First-principles data

| Compound | System | Theory | Remark | Ionization potential (IP) [eV] |
|---|---|---|---|---|
| ordered Ge0.5Sn0.5Cl2 | two-dimensional crystal | GGA-PBE | - | 6.85 |
| HfSnSSe3 | two-dimensional crystal | r2SCAN meta-GGA | - | 6.29 |
| molybdenum telluride MoTe2 | two-dimensional crystal, strained -1% along both in-plane axes | HSE06 hybrid DFT | - | 5.18 |
| GeBiSbS4 | sheet, +2% biaxial strain in its plane | DFT-LDA | doubtful | 5.83 |
| ordered SiAs0.5P0.5 | two-dimensional crystal | HSE06 hybrid DFT | doubtful | 6.18 |
| ordered ZrSe1.5S0.5 | two-dimensional crystal | HSE06 hybrid DFT | - | 6.27 |
| Sb4S3SeTe2 | two-dimensional crystal, uniaxially strained by +4% along a shortest lattice vector | HSE06 hybrid DFT | doubtful | 5.62 |
| GeBi2Te4 | two-dimensional crystal, with the lattice vectors of MnBi2Te4 | GGA-PBE | - | 5.05 |